S on C's site in C (Fd-3m) (charge +1, spin 1/2, about C3v symmetry, nucleus: C with 4 C at 1.54 to 1.56 Å, 2.94 Å from the atom with the most spin, mean of 3 alike) was studied in HSE06 hybrid DFT, where its isotropic ¹³C hyperfine coupling a equals 27.6 MHz, its axial ¹³C hyperfine coupling b (A∥ = a + 2b) equals 0.88 MHz, its net spin on the atom (in its Voronoi cell) equals 0.007 electrons, its net s spin on the atom (in its PAW sphere) equals 0.004 electrons and its net p spin on the atom (in its PAW sphere) equals 0.003 electrons. Within PBEsol on HSE06 geometries, a pair made of vanadium on the Si site and B on the C site in 4H-silicon carbide (4H polytype, charge -1, spin 1/2, on the quasi-cubic site of C and the quasi-cubic site of Si, about Cs symmetry, nucleus: C with 3 Si at 1.85 to 1.86 Å and 1 V at 1.97 Å, 1.97 Å from the atom with the most spin, mean of 2 alike) (remark: a mean over unlike nuclei or directions; sensitive to the k-mesh) is found to have an isotropic ¹³C hyperfine coupling a of -12.6 MHz, an axial ¹³C hyperfine coupling b (A∥ = a + 2b) of 0.65 MHz and a net spin on the atom (in its Voronoi cell) of 0.005 electrons.